Simulation summary

Compound, Symmetry, System, Functional, Remark, Result
MgWRh6, P4/mmm, "neutral Rh vacancy (site 1 of 2), 32-atom cell, from the pure elements", r2SCAN+SOC, doubtful: it includes the strain energy of another functional's geometry, formation energy E_f 2.40 eV
Mg1 N5 Ti4, Immm, "(010) surface, 8.4 Å film", HSE06, doubtful: it includes the strain energy of another functional's geometry, specific surface energy 1.26 J m-2
Ti1 W1, R3, -, r2SCAN, -, lattice parameter a 7.166 Å; c lattice constant 8.777 Å
CrTiZrN3, I4mm, "neutral N vacancy (next to 4 Cr, 1 Ti and 1 Zr), 30-atom cell", PBEsol, -, D(E) averaged from about 0.4 eV below to about 0.4 eV above E_F 0.443 states/eV per atom; DOS spin polarization near E_F -2.17 %; net spin magnetization integrated over the cell 10.75 μB; largest atomic spin magnetic moment 2.104 μB